- RuGeSi (P4/nmm, No. 129): MS2 (remark: doubtful: it includes the strain energy of another functional's geometry) formation energy -0.3 eV per atom